According to DFT (LDA), rutile TiO2 with 2 Ti replaced by La and 1 oxygen vacancy in a supercell of 8 formula units (lowest-energy config. found, film: (001), biaxial strain: -2%, SG P1, axes: ideal rutile with a ≤ b, single domain, const. strain, T = 0 K) (remark: the same calculation in r2SCAN+rVV10 missed its lab check; the rutile cell is partly reconstructed; undoped rutile TiO2 comes out much too soft) has a mean static permittivity of 21.4, a static permittivity normal to the film of 24.0, a static permittivity along a of 19.7, a static permittivity along b of 20.2 and a static permittivity along c of 24.2.
According to LAK on r²SCAN geometries, an O atom (bonded to 1 In, 1 Ga and 1 Zn; 3.26 Å from the defect) at an O vacancy (charge 0; the missing O was bonded to 1 In, 1 Ga and 2 Zn; nearest metals Zn at 1.5 Å, Ga at 1.7 Å, In at 1.9 Å, Zn at 2.6 Å and Zn at 3.6 Å) in amorphous phase of In-Ga-Zn-O with 2:1:2 cation stoichiometry (remark: such values missed their lab check; a learned potential made the glass) has a quadrupole coupling C_Q of ¹⁷O of 3.06 MHz.
According to DFT-r2SCAN, an O atom (bonded to 2 Ga and 1 Zn at 1.83 to 1.99 Å) (the higher in coupling of 2 such) in amorphous Ga-Zn oxide (Ga:Zn = 2:1) (defect-free, quenched sample 1) (remark: such values missed their lab check; a learned potential made the glass; the sign means little, as η is near 1) has a quadrupole coupling C_Q of ¹⁷O of 4.52 MHz and a field-gradient asymmetry η of 0.98.
At the harmonic transition-state theory on r²SCAN+rVV10//rev-vdW-DF2 level, the reaction Mo(N(CH3)2)4* + H* → Mo(N(CH3)2)3* + HN(CH3)2* on Mo/N-terminated β-Mo2N(001) (remark: the same calculation in rev-vdW-DF2 missed its lab check on barriers; may include the slab's own magnetism; a lower path, on which other bonds change too, may exist) shows a log10 of the forward rate constant in s⁻¹ (200 °C, per site at unit coverages) of -1.0, a log10 of the forward rate constant in s⁻¹ (300 °C, per site at unit coverages) of 1.6, a log10 of the forward rate constant in s⁻¹ (400 °C, per site at unit coverages) of 3.4 and a log10 of the backward rate constant in s⁻¹ (300 °C, per site at unit coverages) of -6.9.
At the DFT-r2SCAN level, titanium on an aluminum site at an antiphase domain boundary lying on (110) in AlRu in Pm-3m, No. 221 (1/2[1-11] shift, after a sideways translation away from the ideal geometry) (remark: not checked against measurements) shows a segregation energy (on the site nearest the fault plane, negative if bound) of -0.043 eV.
At the rev-vdW-DF2 level, CH3C(CH2)O adsorbed on the N/Ti termination of TiN(100) shows a shortest bond from adsorbate C to surface Ti of 2.55 Å, a shortest bond from adsorbate O to surface Ti of 2.01 Å, a longest C-H bond length within the adsorbate of 1.10 Å, a longest C-C bond length within the adsorbate of 1.51 Å and a C-O bond length within the adsorbate of 1.31 Å.
According to HSE06 at r²SCAN's lattice, the (P_Si + C_i) complex in 4H-SiC (4H polytype, charge state +1, point group Cs) (remark: the ground state's spin is unsure) has a bond length C-C (at the defect) of 1.360 Å and a bond length P-C (the shortest at the defect) of 1.702 Å.
At the transition-state theory on ωB97M-V//r²SCAN+rVV10 level, the reaction O-H* + O-HfCl3* → (O)2HfCl2* + HCl (later ligand exchange; following O-H* + HfCl4 → O-HfCl3* + HCl; the grafted Hf is bonded to one O and two OH of the surface) on hydroxylated hexagonal La2O3(0001), with 10.0 OH per nm² (1.20 nm² cell) (remark: r2SCAN+rVV10 missed its lab check on barriers; a lower path may exist; the products lie above the transition state; the saddle may be that of another motion) shows a log10 of the rate constant of crossing the barrier in s⁻¹ (100 °C) of -10.8, a log10 of the rate constant of crossing the barrier in s⁻¹ (200 °C) of -5.5, a log10 of the rate constant of crossing the barrier in s⁻¹ (300 °C) of -2.1 and a log10 of the rate constant of crossing the barrier in s⁻¹ (400 °C) of 0.3.
According to ωB97M-V//r²SCAN+rVV10, the reaction O-H* + Ru(chd)(CO)3 → O-Ru(CO)3(chd·H)* (Ru(chd)(CO)3 = tricarbonyl(1,3-cyclohexadiene)ruthenium) on amorphous HfO2 surface with an OH density of 6.7 nm⁻² (slab cell with a surface area of 1.19 nm²) (remark: not checked against measurements; includes a surface proton's move; one patch of a glass that a learned potential made) has a reaction energy (from the separated reactants to the adsorbed products) of 0.62 eV.
At the r²SCAN+rVV10 level, pseudomorphic Ti on Pt(100) shows a biaxial misfit strain (positive if stretched) (against fcc (100) at the same volume per atom) of -4.1 %.
According to transition-state theory on HSE06-D3(BJ)//r²SCAN+rVV10, the reaction SiH3CH3(g) → SiH3* + CH3* (dissociative adsorption) at two top atoms that surface each other across a trough (bare Si and bare Si) on otherwise H-saturated Si(110) (lateral cell area of 1.25 nm²) (remark: r2SCAN+rVV10 missed its lab check on barriers) has a log10 of the rate of crossing the barrier in s⁻¹ (from the gas at 1 Torr, per free site, 400 °C) of -0.2, a log10 of the rate of crossing the barrier in s⁻¹ (from the gas at 1 Torr, per free site, 600 °C) of 0.3, a log10 of the rate of crossing the barrier in s⁻¹ (from the gas at 1 Torr, per free site, 800 °C) of 0.7, a log10 of the rate of crossing the barrier in s⁻¹ (from the gas at 1 Torr, per free site, 1000 °C) of 1.0, a log10 of the rate constant of crossing the barrier in s⁻¹ (from the adsorbed state, 400 °C) of 6.7 and a log10 of the rate constant of crossing the barrier in s⁻¹ (from the adsorbed state, 600 °C) of 7.6.
According to ωB97M-V//ωB97X-D3(BJ), the reaction AlH(NH2)2⁺(g) → Al(NH2)2⁺(g) + H(g) (remark: not checked against measurements) has a dissociation energy at 0 K of 1.10 eV.
According to B3LYP-D4/C-PCM, the fourth intermediate in the aqueous cleavage of the Si-N bond of Si(NHSiH3)3-NH2 (a cluster model of silicon nitride) by HF with H3PO4 (3 further explicit waters, etchant at 1 mol/L, its parts already together, associative path; at this point: adduct) has a Si-N distance (bond to the leaving group) of 1.971 Å, a Si-F distance (new bond) of 1.729 Å and an angle between the new bond and the bond to the leaving group of 177 degrees.
According to ωB97M-V/C-PCM//B3LYP-D4, NH2O⁻-induced Si–H bond rupture in SiH(SiH3)2-H (a molecular model of silicon) in aqueous media (with 3 extra explicit water molecules and 1 M etchant, via an associative route) (remark: this method missed its lab check) has a Gibbs energy barrier at 25 °C (largest rise from the reactants or any minimum reached first) of 67.5 kJ/mol and a log10 of the Eyring rate per bond in s⁻¹ (25 °C, 1 mol/L of etchant) of 1.0.
According to r²SCAN+rVV10, a neutral In atom on Si's site in H-Si(110) surface (lateral cell size 1.25 nm²) (remark: this method missed its lab check) has a segregation energy from the sixth atomic layer to the top atomic layer (negative if favourable) of 0.14 eV, a segregation energy from the sixth atomic layer to the second atomic layer (negative if favourable) of -0.11 eV, a segregation energy from the sixth atomic layer to the third atomic layer (negative if favourable) of -0.02 eV, a segregation energy from the sixth atomic layer to the fourth atomic layer (negative if favourable) of -0.02 eV and a segregation energy from the sixth atomic layer to the top atomic layer, with that site's H gone to the gas as ½ H2 (negative if favourable) of -0.45 eV.
According to ωB97M-V//ωB97X-D3(BJ), gaseous InMe(NHMe) (name: methyl(methylamido)indium) (remark: not checked against measurements) has a vertical ionization energy of 7.27 eV, an adiabatic ionization energy of 6.13 eV, a vertical electron affinity of 1.06 eV, an adiabatic electron affinity of 1.53 eV and an anion vertical detachment energy of 1.77 eV.
According to DFT-r2SCAN, Mo in Im-3m, No. 229 (sheared along [-1-11] on (112) with all other stress components relaxed to a constant 2 GPa hydrostatic tension, stress and strain in excess of their hydrostatic values) has a volume change (at 17.5% shear strain) of 1.1 %, a volume change (at 19.2% shear strain) of 1.3 % and a volume change (at 21% shear strain) of 1.5 %.
At the harmonic transition-state theory on optB88-vdW//rev-vdW-DF2 level, the breakup of surface-bound SiH3CH3 into an adsorbed SiH2CH3 fragment and one hydrogen adatom on the scandium/silicon-terminated (010) face of ScSi (c the shortest axis, b the longest) (remark: the same calculation in rev-vdW-DF2 missed its lab check on barriers) shows a log10 of the forward rate constant in s⁻¹ (200 °C) of 11.4, a log10 of the forward rate constant in s⁻¹ (300 °C) of 11.6, a log10 of the forward rate constant in s⁻¹ (400 °C) of 11.8 and a log10 of the reaction probability per collision from the gas (300 °C) of 0.0.
At the LAK on r²SCAN geometries level, an In atom (bonded to 6 O; 3.74 Å from the defect) at interstitial H (charge +1; as a hydroxyl; nearest metals Zn at 2.5 Å, Zn at 2.5 Å, Zn at 2.5 Å, Zn at 2.6 Å and Zn at 2.7 Å) in amorphous In-Zn oxide (In:Zn = 1:3) (remark: such values missed their lab check, which had only other elements; a learned potential made the glass) shows a quadrupole coupling C_Q of ¹¹⁵In of -203 MHz.
At the ωB97M-V//ωB97X-D3(BJ) level, gaseous Ru(cod)(CO)2 (name: dicarbonyl(1,5-cyclooctadiene)ruthenium) shows a C 2p share of the extra electron's orbital in the relaxed anion of 56 %, a Ru 4d share of the extra electron's orbital in the relaxed anion of 16 %, a O 2p share of the extra electron's orbital in the relaxed anion of 12 %, a share of the extra electron's orbital in the relaxed anion that lies outside the free atoms' occupied shells of 5 % and a root-mean-square radius of the extra electron's orbital in the relaxed anion of 2.3 Å.
At the DFT-HSE06 level, N_O in alpha-Al2O3 in R-3c, No. 167 (remark: this charge state isn't settled) shows a distance from the N atom to its nearest neighbour, O (charge +5) of 1.25 Å, a displacement of the N atom from the lattice site (charge +5) of 1.52 Å, a distance from the N atom to its nearest neighbour, O (charge +4) of 1.35 Å, a displacement of the N atom from the lattice site (charge +4) of 1.51 Å, a distance from the N atom to its nearest neighbour, Al (charge 0) of 1.90 Å and a displacement of the N atom from the lattice site (charge 0) of 0.04 Å.
According to HSE06+rVV10 on r²SCAN+rVV10 geometries, a single Sr atom on free-standing graphene with an N-doped divacancy (4 rim C atoms replaced by N) (remark: the same calculation in r2SCAN+rVV10 missed its lab check) has a binding energy (at its deepest site, against the free atom, positive if bound) of 5.81 eV, an energy relative to the free atom (at the transition state for passing through) of -2.00 eV, an energy relative to an adatom on the pristine sheet (at its deepest site) of -4.79 eV and an energy relative to an adatom on the pristine sheet (at the transition state for passing through) of -0.99 eV.
According to DFT-PBEsol, Ir_4 on the (101) surface of α-cristobalite SiO2 bearing 4.9 F atoms per nm² (not reacted with the substrate) (remark: the same calculation in r2SCAN+rVV10 missed its lab check; rests on an intact structure that is metastable against reacting with the surface; the flat form isn't level) has an energy of the heaped or upright form less the flat-lying form of -1.86 eV.
At the ωB97M-V//ωB97X-D3(BJ) level, gaseous InH2(PH3) (name: dihydrido(phosphine)indium) shows a In 5p share of the orbital emptied by vertical ionization of 54 %, a In 5s share of the orbital emptied by vertical ionization of 19 %, a H 1s share of the orbital emptied by vertical ionization of 16 %, a share of the orbital emptied by vertical ionization that lies outside the free atoms' occupied shells of 8 % and a root-mean-square radius of the orbital emptied by vertical ionization of 2.0 Å.
According to ωB97M-V//ωB97X-D3(BJ), gaseous SnF4(NCMe) (name: (acetonitrile)tetrafluorotin) has a F 2p share of the orbital emptied by vertical ionization of 82 %, a N 2p share of the orbital emptied by vertical ionization of 8 %, a C 2p share of the orbital emptied by vertical ionization of 7 % and a root-mean-square radius of the orbital emptied by vertical ionization of 2.3 Å.
According to rev-vdW-DF2, the reaction Co(iPr-amd)2* → Co(CH3CH(CH3)NC(CH2)NCH(CH3)CH3)(iPr-amd)* + H* on Si-terminated CoSi2(111) (iPr-amd: N,N'-diisopropylacetamidinate) (remark: this method missed its lab check) has an activation barrier from the adsorbed reactant of 0.81 eV and an energy of the transition state relative to the gas-phase reactant of -1.83 eV.
At the ωB97M-V/SMD//B3LYP-D4 with 12 explicit outer waters and a learned potential's vibrations level, the aqueous conversion of [Pb(C3H2O4)(H2O)3] (seesaw, singlet, ligand bound by 1 carboxyl O) to [Pb(C3H2O4)(H2O)4] (square pyramidal, singlet, ligand bound by 1 carboxyl O) (balanced by liquid water; ligand, in any protonation state: malonate) (remark: not checked against measurements; unsure by about 10 kJ/mol) shows a standard Gibbs energy change at 25 °C of 20.0 kJ/mol.
At the a collision-limit estimate on CCSD(T)//PBE0-D3(BJ) level, the gas-phase reaction SbF3 → SbF2 + F (remark: not checked against measurements) shows a log10 of an upper bound on the high-pressure rate constant in s⁻¹ (200 °C) of -35.8, a log10 of an upper bound on the high-pressure rate constant in s⁻¹ (300 °C) of -26.5 and a log10 of an upper bound on the high-pressure rate constant in s⁻¹ (400 °C) of -20.0.
At the harmonic transition-state theory on RPBE//rev-vdW-DF2 level, hfac ligand transfer from BHOC(CF3)(CHC(CF3)(O))* to the Ir(211) surface to give BH* (hfac: hexafluoroacetylacetonate) shows a log10 of the forward rate constant in s⁻¹ (200 °C) of 5.2, a log10 of the forward rate constant in s⁻¹ (300 °C) of 6.6, a log10 of the forward rate constant in s⁻¹ (400 °C) of 7.6 and a log10 of the backward rate constant in s⁻¹ (300 °C, per site at unit coverages) of 0.1.
At the r²SCAN molecular dynamics level, a primary knock-on arsenic atom in GaAs in F-43m, No. 216 ([-0.2 -1 -0.57] recoil in a 144-atom cell at 0 K, 4-fold Ga coordination, launched 29° from the vector to a bonded neighbour, initial line of flight passing 1.2 Å from the Ga atom 2.1 Å ahead) shows a greatest kinetic energy of any other atom (after a recoil of 20.6 eV) of 6.7 eV, a greatest kinetic energy of any other atom (after a recoil of 22.6 eV) of 7.3 eV and a greatest kinetic energy of any other atom (after a recoil of 24.8 eV) of 7.8 eV.
According to a collision-limit estimate on ωB97M(2)//PBE0-D3(BJ) with Lindemann falloff, the gas-phase reaction Hf(CH3)2Cp2 → Hf(CH3)Cp2 + CH3 (remark: not checked against measurements) has a log10 of an upper bound on the rate constant in s⁻¹ (300 °C, in 100 Pa of N2) of -7.6.
At the DD-r²SCAN level, a vacancy of O in HfZrO4 in Pc (on the O site with 2 Hf + 2 Zr neighbours at a mean 2.19 Å, net spin 0 μB at charge 0 and 1 μB at charge -1, in a metastable form at charge 0) shows a transition level above valence band (0/-1) of 5.47 eV and a transition level below conduction band (0/-1) of 0.86 eV.